L12 Ni$_3$Fe (111) (Pm-3m), thickness t = 8.2 Å
functional: vdW-DF-cx
density of states within about 0.2 eV of the Fermi energy: 0.866 states/eV per atom
spin polarization ratio near the Fermi energy: -67.76 %
largest single-site spin moment (m$_{max}$): 2.996 μ_B

TaNb$_2$CN$_2$ (010) (Immm), thickness t = 8.8 Å
functional: r²SCAN
density of states within about 0.2 eV of the Fermi energy: 0.433 states/eV per atom

CuAu-type NaBi (110), thickness t = 9.6 Å
functional: r²SCAN
WF: 3.0 eV

BaZrPI (11-20) (R3m), thickness t = 4.1 Å
functional: PBEsol
average nearest-neighbor distance ⟨d$_{NN}$⟩: 2.750 Å
distance between the top and bottom atomic planes of the slab: 2.598 Å
min. internuclear distance: 2.526 Å

FeSb2 (I4/mcm), neutral Sb-on-Fe antisite, 24-atom cell
functional: PBEsol
mean outward relaxation of the nearest neighbours around the defect: 0.180 Å
largest displacement magnitude among host-lattice atoms: 0.206 Å

La$_4$Sb$_3$ (I-43d), Pb at the Sb position (Pb$_{Sb}$), sublattice concentration 1/12
functional: PBEsol
ΔE$_{sub}$: 1.2 eV

PtPd$_2$NiSi$_3$Ge (Pm)
functional: LAK
remark: doubtful: it includes the strain energy of another functional's geometry
formation energy per atom: -0.3 eV atom⁻¹

KInTe$_2$ (I4/mcm)
functional: RPBE+D3
remark: doubtful: it includes the strain energy of another functional's geometry
formation energy per atom: -0.8 eV atom⁻¹

ordered Hg$_{0.5}$Zn$_{0.5}$S (11-20) (P3m1), thickness t = 7.9 Å
functional: HSE06@PBE
computed E$_{gap}$: 2.5 eV

ordered SnAs$_{0.75}$P$_{0.25}$ (Pm-3m), Sb at the Sn position (Sb$_{Sn}$) (next to 6 As), sublattice concentration 1/16
functional: revPBE
remark: doubtful: it includes the strain energy of another functional's geometry
ΔE$_{sub}$: 0.2 eV

LiRuGa4 (P4/mmm), Mn substituting for Li, 1 in 4
functional: PBE
density of states within about 0.4 eV of the Fermi energy: 0.370 states/eV per atom
spin polarization ratio near the Fermi energy: 4.99 %
total spin magnetic moment of the cell: 1.953 μ_B
largest single-site spin moment (m$_{max}$): 2.133 μ_B

HfZrNbN$_3$ (I4mm), neutral Nb monovacancy (V$_{Nb}$), 30-site supercell
functional: PBE
remark: doubtful
density of states within about 0.4 eV of the Fermi energy: 0.256 states/eV per atom